Computed values

When Cl4Cr4OTe3 (Pmm2) is calculated with DFT-r2SCAN, the magnetic moment is 1.07 μB per atom.

When NbV3O8 (Cmmm) is calculated with DFT-PBE, the magnetic moment is 0.33 μB per atom.

When CoMn2O6Sn (R3) is calculated with DFT-PBE, the magnetic moment is 0.90 μB per atom.

We ran revPBE on BiSe4V (Cmmm) and found that its magnetic moment is 0.11 μB per atom.

When FeNi2Pt (Pmma) ([100] axis strained uniaxially by +1.2%) is calculated with DFT-PBEsol, the magnetic moment is 1.18 μB per atom.

When K2NiO2 (I4/mmm) (ε_biax = -3% in the (001) plane, all other strains zero) is calculated with DFT-PBEsol, the magnetic moment is 0.40 μB per atom.

Measurements on SrRuO3 (orthorhombic perovskite, Pnma) find a saturation moment per atom of 0.28 μB. We ran DFT-r2SCAN on cubic SRO and found that its magnetic moment is 0.42 μB per atom.

We ran BLYP on FePd2Pt (Fmmm) (spins alternating (010) planes) and found that its magnetic moment is 0.00 μB per atom.